DFT results

[r2SCAN+rVV10] a rearranged form of amorphous SiO2 with free OH, after adsorbing 2.8 HF per nm², 1.45 nm² cell (remark: a rebuilt layer, which a real surface needn't reach; one patch of a glass that a learned potential made): number of broken back bonds in the cell = 8
[r2SCAN+rVV10] aminated monoclinic HfO2(001), with 3.8 bridging NH2 and 3.8 bridging OH per nm², after adsorbing 3.8 HF per nm², 1.05 nm² cell (remark: a rebuilt layer, which a real surface needn't reach; the starting surface has a lower form): number of broken back bonds in the cell = 4
[r2SCAN+rVV10] initially bare (110)-oriented rutile TiO2 after replacement of 1.7 × 10¹⁴ O atoms/cm² with 2 Br per atom removed, lateral cell area of 1.15 nm² (remark: a rebuilt layer, which a real surface needn't reach; sensitive to the slab's thickness): number of broken back bonds in the cell = 2